Formula	Space group	Theory	net magnetic moment μ [Bohr magnetons per atom]
Ti5Te4	No. 87	DFT-PBEsol	0.00